Simulation summary

CaLaCo2Si4 (space group Amm2)
functional: r²SCAN+rVV10
enthalpy of formation: -0.59 eV per atom

GaTiZn (space group #194)
functional: r²SCAN+D3(BJ)
enthalpy of formation: -0.41 eV per atom

Cr2CuNi (space group #123)
functional: DFT (PBEsol)
enthalpy of formation: 0.18 eV per atom

AlB3Ga4P8 (space group #25)
functional: r2SCAN meta-GGA
enthalpy of formation: -0.32 eV per atom

AlLaPt (space group #12)
functional: r²SCAN+rVV10
remark: doubtful: it includes the strain energy of another functional's geometry
enthalpy of formation: -1.01 eV per atom

As2NbSi2Ti (space group #99)
functional: PET-OMAD-S (machine-learned potential)
enthalpy of formation: -0.71 eV per atom

CoIrMo4TaW (space group #25)
functional: HSE06 hybrid DFT
enthalpy of formation: -0.02 eV per atom

AgAlCuNi (space group #47)
functional: SCAN
remark: doubtful: it includes the strain energy of another functional's geometry
enthalpy of formation: -0.18 eV per atom

AlCoNi (space group #156)
functional: PET-OMat-S (machine-learned potential)
enthalpy of formation: -0.03 eV per atom

As4BGa4Sb (space group #160)
functional: DFT (PBEsol)
enthalpy of formation: -0.04 eV per atom

TaSn3SSe7 (space group P3m1)
functional: DFT-LDA
enthalpy of formation: -0.44 eV per atom

MgPbSe6Sn4 (space group #10)
functional: HSE06 hybrid DFT
remark: doubtful: it includes the strain energy of another functional's geometry
enthalpy of formation: -0.57 eV per atom

Al2BaO6Sc (space group #148)
functional: SCAN
remark: doubtful: it includes the strain energy of another functional's geometry
enthalpy of formation: -3.15 eV per atom

O3Y4 (space group #139)
functional: HSE06 hybrid DFT
remark: doubtful: it includes the strain energy of another functional's geometry
enthalpy of formation: -2.47 eV per atom

HfZr3O8 (space group P-4m2)
functional: MACE-MPA-0 (machine-learned potential)
enthalpy of formation: -3.54 eV per atom

Al2GeSnSr3 (space group #44)
functional: BEEF-vdW
remark: doubtful: it includes the strain energy of another functional's geometry
enthalpy of formation: -0.49 eV per atom